Computed values

- B4 Ba1 Rh6 [P6/mmm]: r²SCAN rigidity modulus 90 GPa, modulus of elasticity 233 GPa
- Ca3 Mg1 O1 [Pm-3m], (310)-oriented surface: r²SCAN work function 2.86 eV
- Al1 N3 Sr3 [P6_3/m]: HSE06 cell volume per atom 19.1 A^3/atom
- Ti3SiC2 [P63/mmc]: linear response in PBEsol total EPC strength 0.28
- Nb2 Pd3 Se8 [Pbam]: r2SCAN+rVV10 largest eigenvalue of κ_lat (r2SCAN, phonon BTE, T = 300 K) 20.60 W/(m K)
- tetragonal NdVO4, temperature: 300: HSE06 lattice part of the thermal conductivity parallel to c at 300 K (Boltzmann transport theory, HSE06 hybrid DFT) 10.13 W/(m K)
- As16 S17 [P2], (10-1)-oriented surface: r2SCAN+rVV10 γ_surf 0.16 J/m^2
- chalcopyrite ZnSiSb2: r2SCAN+rVV10 with the gap of HSE06, with independent particles 193 nm k value of the film 2.56, thin-film refractive index (n) at λ = 193 nm 1.16
- B4 Bi2 Cu5 O14 [P-1]: r2SCAN+U phonon mean free path at 50% cumulative lattice thermal conductivity at 300 K (BTE, r2SCAN+U) 17.8 nm, r2SCAN+U BTE 4ph share of heat-carrying phonon scattering at T = 300 K 29.7 %
- Ag1 Sc1 Sn2 [P4/mmm], (111)-oriented surface: r²SCAN work function 4.15 eV
- Cs5 Ga3 Se7 [C2/m]: r2SCAN+rVV10 ρ 4.47 g cm⁻³, energy above the convex hull of competing phases 7 meV/atom, cohesive energy per atom 3.36 eV atom⁻¹
- η-Hf3N2: r²SCAN absorption length at 30.4 nm (TDDFT) 5.8 nm, absorption length at 58.4 nm (TDDFT) 9.8 nm, reflectivity at 30.4 nm (TDDFT) 4.39 %, reflectivity at 58.4 nm (TDDFT) 12.5 %
- B3 In1 O6 [C2]: r2SCANh ΔHf -2.39 eV atom⁻¹
- O4 Sn1 Zr1 [Cmmm]: HSE06+D3 calculated band gap Eg 4.08 eV
- sulvanite-type Cu3TaTe4: r²SCAN largest eigenvalue of κ_lat (r2SCAN, phonon BTE, T = 300 K) 4.37 W/(m K)
- P2 Pd2 Sr1 [I4/mmm]: r²SCAN r2SCAN square-wire resistivity ρ (w = 8 nm, T = 300 K, any SOC correction included) 23.2 uOhm cm, Drude momentum relaxation time of electrons at 300 K in r2SCAN, with any spin-orbit coupling correction included 8.4 fs, Ziman resistivity ρe-ph at T = 77 K (r²SCAN plus SOC correction, if any) 4.45 uOhm cm, unscreened free-carrier plasma energy (r2SCAN meta-GGA, any SOC correction included) 4.96 eV, temperature coefficient of resistivity (TCR) due to electron-phonon scattering at 300 K 0.356 % per K, r2SCAN electrical resistivity anisotropy ratio (max/min, including any SOC correction) 2.62